First-principles data

## orthorhombic Li4CuAgAu2O4 (Fmm2)
DFT (PBEsol) results
energy of mixing from Li2AgAuO2 and Li2CuAuO2 in the Fmmm structure: 7.746 meV/atom

## cubic SrF2 (Fm-3m), (111) surface plane, 6.6 Å thick
DFT (PBEsol) results
calculated band gap: 6.41 eV

## orthorhombic ZrWSi (Ima2)
PW91 results
density of states within about 0.2 eV of the Fermi level: 0.547 states/eV per atom

## trigonal BaSrCd4As4 (P-3m1)
DFT (PBE) results
calculated gap between filled and empty levels: 0.146 eV

## tetragonal FeYAsS (P4/nmm), (100) surface plane, 8.9 Å thick
DFT (PBEsol) results
remark: doubtful: it includes the strain energy of another functional's geometry
surface energy: 0.65 J/m²

## 2H-WTe2 (P6_3/mmc), nanosheet, 3L
rev-vdW-DF2 results
mean distance to the nearest neighbour: 2.742 Å
height between the outermost atoms: 17.79 Å
mean spacing of the layers: 7.073 Å

## tetragonal SrCdF4 (P4/mmm)
DFT (r2SCAN) results
remark: doubtful
hole mass (harmonic mean over directions): 1.958 m_e

## monoclinic SiGe3O8 (C2)
mBJ results
calculated band gap: 5.98 eV

## alpha-quartz SiO2 (P3_121), (0001) surface plane, 7.4 Å thick
HSE06@PBE results
calculated band gap: 5.32 eV
experimental value: bulk SiO2 (quartz, P3121): band gap = 9.0 eV (approximate)

## orthorhombic YScAlInN4 (Pmm2)
DFT (PBE) results
electron effective mass: 0.47 electron masses

## trigonal SnSi2Ge3 (P3m1), (11-20) surface plane, hydrogen-terminated film, 6.2 Å thick
DFT (PBE) results
calculated smallest direct gap: 1.477 eV

## tetragonal ZnO (P4_2/mnm)
DFT (LDA) results
lattice constant a: 5.440 Å
lattice constant c: 3.212 Å
density: 5.687 g/cm³
mean distance to the nearest neighbour: 1.914 Å
shortest distance between two atoms: 1.914 Å
experimental value: ZnO (wurtzite, P63mc): density = 5.7 g/cm³ (300 K)